According to r2SCAN meta-GGA, Mg2Zr5O12 (space group P-1) has a distance to the next valence band of 0.00 eV. At the r2SCAN meta-GGA level, CuScS2 (space group P3m1) shows a distance to the next valence band of 0.00 eV. At the r2SCAN+rVV10 level, Cs3SbSe4 (space group Pnma) shows a distance to the next valence band of 0.00 eV. At the r2SCAN+rVV10 level, Sr6TeSe3S2 (space group C2/m) shows a distance to the next valence band of 0.09 eV. According to r2SCAN meta-GGA, Sr4Al6O12(SO4) (space group I-43m) has a distance to the next valence band of 0.00 eV. At the r2SCAN+rVV10 level, InAlSb2 (space group P-4m2) shows a distance to the next valence band of 0.00 eV. At the r2SCAN+rVV10 level, KPbAsCl6 (space group P312) shows a distance to the next valence band of 0.23 eV. According to r2SCAN meta-GGA, Ba5TaN5 (space group Pbcm) has a distance to the next valence band of 0.00 eV.